Computed values

crystal, theory, remark, result
a single Mg adatom at a B step (with a triangular microfacet) of Ti(0001), DFT (PBEsol), the same calculation in r2SCAN+rVV10 missed its lab check on barriers, hopping barrier on the upper terrace 0.074 eV; hopping barrier along the step's foot 0.052 eV; Ehrlich-Schwoebel barrier by a hop (descent saddle less terrace saddle) 0.806 eV; Ehrlich-Schwoebel barrier by exchange (descent saddle less terrace saddle) 0.567 eV
a single Rh adatom at an A step (with a square microfacet) of Ag(111), DFT (PBEsol), "the same calculation in r2SCAN+rVV10 missed its lab check on barriers; the adatom is metastable, as it's lower once it enters or rearranges the surface", "hopping barrier on the upper terrace 0.101 eV; hopping barrier along the step's foot 0.612 eV; barrier for descending the step by a hop, from its upper edge 0.977 eV; Ehrlich-Schwoebel barrier by a hop (descent saddle less terrace saddle) 0.801 eV; barrier for descending the step by exchange, from its upper edge 0.098 eV; Ehrlich-Schwoebel barrier by exchange (descent saddle less terrace saddle) -0.078 eV"